Q: What does r²SCAN give for YNiZn2 [Cmcm]?
A: The compression modulus is 92 GPa.

Q: What does r²SCAN give for Ti₂Ni₉Al [P4/mmm, No. 123]?
A: The interband ε2 at 0.5 eV is 30, the interband ε2 at 0.75 eV is 27, the interband ε2 at 1 eV is 35, the interband ε2 at 1.25 eV is 51, the interband ε2 at 1.5 eV is 61 and the interband ε2 at 2 eV is 38.